Calculated properties

Within HSE06 hybrid DFT, Mn2InGe (I4mm) (remark: doubtful: it relaxed to a cell whose proportions differ from the given one's by over 8%) is found to have a calculated band gap of 0.00 eV.
Within HISS+SOC, Ti6AgSb2 (P-62m) is found to have a calculated band gap of 0.00 eV.
Within r2SCAN meta-GGA, BaPd2Sn (R-3m) (on the lattice of BaRh2Sn) is found to have a calculated band gap of 0.00 eV.
ScAlCO (R-3m) was studied in HSE06 hybrid DFT, where its calculated band gap equals 1.20 eV.